DFT results

[rev-vdW-DF2] bond scission of adsorbed RuH2(PF3) that gives RuH2* and PF3* on the Al-terminated (100) surface of RuAl: d(Ru–P) at the transition state for the bond being cleaved = 3.68 Å, transition-state imaginary-mode wavenumber with immobile slab atoms, sign dropped = 38 cm-1, net Bader charge of the adsorbate at the transition state = -2.40 e, ZPE correction to E_a,fwd = -0.05 eV